DFT results

Q: What does PBE give for tsumoite (BiTe) (compare: elements)?
A: The band gap in PBE is 0.00 eV.

Q: What does PBE give for Y3Pd4Si4 (space group Immm) (compare: mixture)?
A: The band gap in PBE is 0.00 eV.

Q: What does PBE give for monoclinic Li3BN2 (compare: elements)?
A: The band gap in PBE is 3.43 eV.

Q: What does PBE give for YAc3Te6 (space group R-3c) (compare: mixture)?
A: The band gap in PBE is 1.06 eV.

Q: What does PBE give for Cd(OH)Cl·4H2O (space group P1) (compare: mixture)?
A: The band gap in PBE is 3.13 eV.

Q: What does PBE give for TlHgF3 (space group Pm-3m) (compare: mixture)?
A: The band gap in PBE is 1.38 eV.

Q: What does PBE give for CsK2Sb (space group Fm-3m) (compare: elements)?
A: The band gap in PBE is 0.86 eV.
In experiments on it, the band gap is 1.0 eV (cubic, p-type photocathode).

Q: What does PBE give for InHf2NbO8 (space group P1) (compare: mixture)?
A: The band gap in PBE is 3.01 eV.